MACE-MPA-0 (machine-learned potential) run on Ga7AlN8 [P3m1], +2% biaxial strain in the (0001) plane finished: E_strain = 11.11 meV atom⁻¹, avg. in-plane stress (+ = tension) = 7.480 GPa
PET-OMAD-S (machine-learned potential) run on trigonal Te [P3121], -0.75% uniaxial strain along [11-20] finished: E_strain = 0.255 meV atom⁻¹, applied uniaxial stress (σ > 0 for tension) = -0.320 GPa
MACE-MPA-0 (machine-learned potential) run on β-MnO2 [P42/mnm], -0.5% biaxial strain in the (100) plane finished: E_strain = 0.356 meV atom⁻¹, avg. in-plane stress (+ = tension) = -1.151 GPa
MACE-MPA-0 (machine-learned potential) run on LiBiO3 [R-3c, no. 167], +2% biaxial strain parallel to (0001), zero out-of-plane strain finished: E_strain = 7.486 meV atom⁻¹, avg. in-plane stress (+ = tension) = 4.562 GPa